Compound & Symmetry & Method & Result \\
\hline
SrMgGe$_{2}$ & Pnma & DFT (r2SCAN) & electronic DOS at the Fermi energy 0.26 per eV per atom \\
YRhIn & P$\bar{6}$2m & DFT (r2SCAN) & shortest Rh–In bond length 2.74 Å; shortest Y–Rh bond length 3.00 Å \\